Task: estimate the DD-r2SCAN result for an In_Hf center in HfO₂ (Pca2₁, #29) (M_tot = 1 μ_B at q = 0, M_tot = 0 μ_B at q = -1) (remark: the same atoms are lower as another defect; such values missed their lab check).
Answer: effective phonon energy (charge 0, along the 0/-1 configuration coordinate) 25 meV, relaxation energy (charge -1, from the geometry of charge 0) 1.32 eV, Huang Rhys factor (charge -1, from the geometry of charge 0) 40, effective phonon energy (charge -1, along the 0/-1 configuration coordinate) 28 meV and emission width at 0 K (electron capture at charge 0) 0.53 eV

Q: What does RPBE//r2SCAN+rVV10 give for the reaction Si-H* + Zr(NEtMe)4 → Si-Zr(NEtMe)3* + HNEtMe (ligand exchange on a hydrogen-ended surface) on dimerized silicon (100)-(2×1) with one Si–H bond per dimer atom (1.18 nm² surface cell) (remark: not checked against measurements; the saddle covers only part of the step)?
A: The overall barrier (largest rise from any state to a later one, desorption included) is 1.56 eV.

Task: estimate the ωB97M-V//ωB97X-D3(BJ) result for the gas-phase protolysis TiCpCl3 + CH3OH → Ti(CH3O)Cl3 + CpH (remark: this method missed its lab check on activation energies; part of the path wasn't followed, so the barrier may be higher).
Answer: activation enthalpy at 298 K (from separated reactants, singlet path) 105.3 kJ/mol

Task: estimate the r2SCAN result for N on O's site next to Zr on Al's site in α-Al2O3 (R-3c) (charge -1, C1 symmetry, local vibrational mode: the only one) (remark: its lab check passed, but had no case like this; may lie within the host's longitudinal optical band).
Answer: harmonic wavenumber 918 cm-1 and harmonic wavenumber (¹⁵N in place of ¹⁴N at the defect's N) 899 cm-1

Task: estimate the ωB97M-V//ωB97X-D3(BJ) result for gaseous VCp(OH) (name: (cyclopentadienyl)(hydroxo)vanadium) (remark: not checked against measurements; the ion is at best metastable).
Answer: adiabatic electron affinity -0.30 eV and anion vertical detachment energy 0.22 eV

Task: estimate the rev-vdW-DF2//r2SCAN+rVV10 result for MoF₆ over fluorinated c-Y₂O₃(111) (bixbyite, 3.1 F_br per nm²) (associative (non-dissociative) adsorption at 0.52 nm⁻²) (remark: not checked against measurements; partly dissociated, with a bond stretched by over 18%; a bond of the surface opens).
Answer: adsorption energy (negative if bound) -2.42 eV

Q: What does r2SCAN+rVV10 on r2SCAN geometries give for brittle cleavage along a (111) sheet of Y solutes occupying Ir lattice sites in Ir (Fm3̄m, #225) (1 Y per 4 primitive in-plane unit cells (planar density 3.91 × 10¹⁴ cm⁻²), electrically neutral cell, fracture plane between layers initially 2.22 Å apart) (remark: not checked against measurements)?
A: The change in the rigid work of separation per Y atom (from the pure crystal's) is -0.72 eV, the peak traction (in rigid separation, estimated at r2SCAN's peak opening) is 38.9 GPa and the relative change in the peak traction (from the pure crystal's, estimated at r2SCAN's peak opening) is -13.7 %.

Q: What does LAK on r2SCAN geometries give for an In atom (bonded to 5 O; 2.99 Å from the defect) at interstitial H (charge +1; as a hydroxyl; nearest metals Zn at 2.3 Å, In at 2.6 Å, In at 2.7 Å, In at 2.8 Å and In at 3.0 Å) in a-In-Zn-O (cation ratio In:Zn = 2:1) (remark: such values missed their lab check, which had only other elements; a learned potential made the glass)?
A: The quadrupole coupling C_Q of ¹¹⁵In is -154 MHz.

Q: What does rev-vdW-DF2 give for atomic H adsorbed on Si-terminated IrSi(011) (axes b < a < c) precovered with 8.9 I per nm² (1.57 nm² cell) (remark: this method missed its lab check on clean surfaces)?
A: The formation energy (against H2(g)) is -0.46 eV and the change in adsorption energy from the clean surface (positive if weaker) is -0.10 eV.

Task: estimate the TASK result for defect complex of N_O and H near the interface of amorphous Al₂O₃ on amorphous InGa₃Zn₂O₈ (0.2 Å from interface 1 on the amorphous InGa₃Zn₂O₈ side) (remark: one site in one model; a metastable level in HSE06; the glass itself may hold the carrier; the passivant doesn't stay bonded at the defect; includes a wider rearrangement of the stack; an unsure charge correction; its depth differs with its charge; the same calculation in HSE06 missed its lab check).
Answer: transition level above valence band of amorphous InGa3Zn2O8 (+6/+5) 0.26 eV

Q: What does rev-vdW-DF2 give for a CoCl adsorbate on Si-terminated CoSi₂(111) bearing 6.3 I atoms nm⁻² (1.12 nm² surface supercell) (remark: this method missed its lab check on clean surfaces; the layer has a lower arrangement that the search missed)?
A: The formation energy (against Co(s), HCl(g) and H2(g)) is -0.92 eV and the change in adsorption energy from the clean surface (positive if weaker) is 0.25 eV.

Q: What does LAK on r2SCAN geometries give for an H on metal at an O vacancy holding one H (charge +1) in In-Ga-Zn oxide (amorphous, 1:1:2 metal atomic ratio) (remark: such values missed their lab check, which had only other elements; a learned potential made the glass; some sites include a lasting rearrangement of the glass)?
A: The size of the quadrupole coupling C_Q of ²H (mean over the 4 sites where it's bonded to 2 Zn) is 0.050 MHz.